Simulation summary

According to r²SCAN molecular dynamics, the recoil ejection of HfF from the surface of amorphous HfO2 with 6.7 OH per nm², then with OH replaced by F at 5.0 per nm² (26.71 eV recoil along the outward surface normal applied to HfF as a unit, bridging ligands included, 5 Hf-O and 1 F-Hf surface bonds, Hf 4.36 Å beneath the topmost atom, 1.19 nm² supercell, T = 0 K, single MD trajectory, fragment taken as the kicked atoms with any ligands carried along, less any that detached) (remark: may be off, as the trajectory didn't conserve energy well; a learned potential made the glass) has a kinetic energy associated with the fragment's normal velocity at 94.3 fs of 7.65 eV, a kinetic energy associated with the fragment's normal velocity at 112.3 fs of 5.91 eV, a kinetic energy associated with the fragment's normal velocity at 136.3 fs of 5.23 eV, a kinetic energy associated with the fragment's normal velocity at 157.3 fs of 4.80 eV, a kinetic energy associated with the fragment's normal velocity at 181.3 fs of 3.81 eV and a kinetic energy associated with the fragment's normal velocity at 211.3 fs of 3.12 eV. At the r²SCAN molecular dynamics level, the recoil ejection of F from the surface of clean Si(100)-p(2×2) buckled-dimer surface after addition of 16.9 F atoms per nm² (kick along the outward normal to the F atom, which has 1 F-Si bond to the surface and is outermost, 1.18 nm² cell at 0 K, one trajectory after a recoil of 4.419 eV, the departing fragment being the kicked atoms with any ligands that hung on them, less any that have broken away) (remark: may be off, as the trajectory didn't conserve energy well) shows a kinetic energy associated with the fragment's normal velocity at 241.64 fs of 0.28 eV and a kinetic energy associated with the fragment's normal velocity at 287.51 fs of 0.03 eV. According to r²SCAN molecular dynamics, the recoil ejection of CuN from the surface of initially bare Cu(111), then modified (added N: 4.6 per nm²) (kick along the outward normal to the group CuN as a whole with ligands that it shared with its neighbours, which has 8 Cu-Cu, 1 Cu-N and 3 N-Cu bonds to the surface and whose Cu lies 0.27 Å below the highest atom, 0.66 nm² cell at 0 K, one trajectory after a recoil of 8.228 eV, the departing fragment being the kicked atoms with any ligands that hung on them, less any that have broken away) has a kinetic energy associated with the fragment's normal velocity at 12.98 fs of 7.22 eV, a kinetic energy associated with the fragment's normal velocity at 25.29 fs of 5.33 eV, a kinetic energy associated with the fragment's normal velocity at 40.85 fs of 3.08 eV, a kinetic energy associated with the fragment's normal velocity at 61.94 fs of 1.74 eV, a kinetic energy associated with the fragment's normal velocity at 87.2 fs of 1.30 eV and a kinetic energy associated with the fragment's normal velocity at 118.08 fs of 0.80 eV. At the r²SCAN molecular dynamics level, the recoil ejection of ZrF from the surface of fluorinated monoclinic ZrO2(-111) with 18.0 × 10¹⁴ F atoms/cm² (15.45 eV recoil of ZrF as a whole along the outward surface normal, 3 Zr-O and 4 Zr-F bonds to the surface, Zr 1.80 Å below the highest atom, 1.33 nm² cell, 0 K, single trajectory, departing fragment = kicked atoms plus any ligands still attached, minus any atoms that broke away) shows a kinetic energy associated with the fragment's normal velocity at 10.01 fs of 14.32 eV, a kinetic energy associated with the fragment's normal velocity at 21.14 fs of 11.96 eV, a kinetic energy associated with the fragment's normal velocity at 33.34 fs of 9.37 eV, a kinetic energy associated with the fragment's normal velocity at 46.36 fs of 6.72 eV, a kinetic energy associated with the fragment's normal velocity at 60.92 fs of 4.80 eV and a kinetic energy associated with the fragment's normal velocity at 78.3 fs of 4.39 eV. According to r²SCAN molecular dynamics, the recoil ejection of Si(OH)2 from the surface of rearranged form of amorphous SiO2 with OH, then modified (added HF: 0.7 per nm²) (kick along the outward normal to the group Si(OH)2 as a whole, which has 2 Si-O bonds to the surface and whose Si lies 2.52 Å below the highest atom, 1.45 nm² cell at 0 K, one trajectory after a recoil of 16.64 eV, the departing fragment being the kicked atoms with any ligands that hung on them, less any that have broken away) (remark: a learned potential made the glass) has a kinetic energy associated with the fragment's normal velocity at 7.54 fs of 14.39 eV, a kinetic energy associated with the fragment's normal velocity at 15.09 fs of 11.28 eV, a kinetic energy associated with the fragment's normal velocity at 24.29 fs of 8.03 eV, a kinetic energy associated with the fragment's normal velocity at 36.28 fs of 5.40 eV, a kinetic energy associated with the fragment's normal velocity at 48.28 fs of 4.40 eV and a kinetic energy associated with the fragment's normal velocity at 63.28 fs of 2.84 eV. According to r²SCAN molecular dynamics, the recoil ejection of SiCl from the surface of β-Si3N4(0001) with 6.0 Cl and 6.0 NH per nm² (kick along the outward normal to the group SiCl as a whole, which has 3 Si-N bonds to the surface and whose Si lies 1.80 Å below the highest atom, 1.50 nm² cell at 0 K, one trajectory after a recoil of 33.22 eV, the departing fragment being the kicked atoms with any ligands that hung on them, less any that have broken away) has a kinetic energy associated with the fragment's normal velocity at 5.39 fs of 30.80 eV, a kinetic energy associated with the fragment's normal velocity at 10.87 fs of 26.44 eV, a kinetic energy associated with the fragment's normal velocity at 16.49 fs of 22.51 eV, a kinetic energy associated with the fragment's normal velocity at 23.2 fs of 19.49 eV, a kinetic energy associated with the fragment's normal velocity at 29.08 fs of 17.99 eV and a kinetic energy associated with the fragment's normal velocity at 36.12 fs of 16.55 eV. At the r²SCAN molecular dynamics level, the recoil ejection of AlH from the surface of surface obtained by adding 14.5 H atoms per nm² to bare Al(111) (single trajectory, 4.146 eV kick to the whole AlH group along the outward normal (3 Al-H surface bonds, Al 1.58 Å below the topmost atom), 0.83 nm² cell at 0 K, fragment taken as the kicked atoms with the ligands they carried, less any lost on the way) shows a kinetic energy associated with the fragment's normal velocity at 116.72 fs of 0.67 eV and a kinetic energy associated with the fragment's normal velocity at 141.55 fs of 0.44 eV.